RhVO4 in I41md
functional: r2SCAN meta-GGA
convex hull distance ΔE_hull: 24 meV per atom
cohesive energy: 5.41 eV atom⁻¹
density: 5.96 g/cc

tetragonal InO8V2Y in I-4m2
functional: r2SCAN meta-GGA
convex hull distance ΔE_hull: 46 meV per atom
cohesive energy: 5.96 eV atom⁻¹
density: 4.70 g/cc

monoclinic BaCo3O14P4 in P21/c
functional: r2SCAN+U
convex hull distance ΔE_hull: 0.0 meV per atom
density: 4.13 g/cc

cubic Ba2BiO6Y in Pn-3
functional: r2SCAN meta-GGA
convex hull distance ΔE_hull: 5 meV per atom
cohesive energy: 5.42 eV atom⁻¹
density: 6.98 g/cc
formation enthalpy with spin-orbit coupling: -2.622 eV atom⁻¹